Calculated properties

crystal	space group	case	method	remark	defect formation energy [eV]
Sc2CoSnO6	R3	neutral O vacancy (site 2 of 2), 40-atom cell, from the pure elements	r²SCAN+rVV10	-	5.4
trigonal Ge₅Si₅C₂	P3m1	neutral missing silicon atom (V_Si) (next to 4 Si), 36 atoms per supercell, pure elements as reference	WC	doubtful: it includes the strain energy of another functional's geometry	1.5
trigonal Ta₂Sn₃SSe₉	P3m1	neutral missing selenium atom (V_Se) (site 2 of 9), 45 atoms per supercell, pure elements as reference	LDA	doubtful: it includes the strain energy of another functional's geometry	2.7
cubic Ba₆HfO₈	Fm3̄m	neutral missing oxygen atom (V_O) (6-fold site), 30 atoms per supercell, pure elements as reference	PBEsol	-	6.5